DFT results

r²SCAN+rVV10 predicts that In2Ge3Se2Cl2 (P-3m1, #164) has a heat of formation of -0.57 eV per atom.
r²SCAN+rVV10 predicts that ErCCl (C2/m) (remark: 4f moments left out) has a magnetic moment per atom of 0.00 μB per atom.
r2SCAN predicts that Ba3SiS (Pm-3m) has a calculated energy band gap of 0.00 eV.
r2SCAN gives Y2Co3Al9 (Cmcm) a crystallographic density Dx of 4.58 g/cm^3, a decomposition energy (negative if stable) of -5 meV atom⁻¹, a cohesive energy per atom of 4.45 eV per atom and a N(EF) of 0.41 per eV per atom.
r2SCAN gives Tl3BiF6 (P-6, #174) a volume of 19.3 Å3/atom.
r2SCAN predicts that RbNbO3 (Pbcm, #57) has a heat of formation of -2.62 eV per atom.
r2SCAN gives RbCuSe (P4/nmm, #129) a volume of 24.8 Å3/atom.
vdW-DF-cx predicts that Ga4Se3S (Pm) has a volume of 23.7 Å3/atom.
r²SCAN, of the electrons alone, at long wavelengths gives Na5Zr2F13 (C2/m) a refr. index of 1.432 and a n_max − n_min of 0.010.
r2SCAN gives cubic K2LiAlH6 a heat of formation of -0.36 eV per atom.
r²SCAN+rVV10 predicts that NaAl2Se3I (Cm) has a lowest optical phonon frequency at Γ of 28 cm-1, an ω_max(Γ) with LO–TO splitting of 428 cm-1 and an average frequency of the IR-active modes of 85 cm-1.
r²SCAN's bands with HSE06's correction to the gap (with spin-orbit coupling) predicts that sulvanite-type Cu3VTe4 (temperature: 300, carriers: electrons, doping: 19) has a calculated SOC-corrected band gap of 1.07 eV.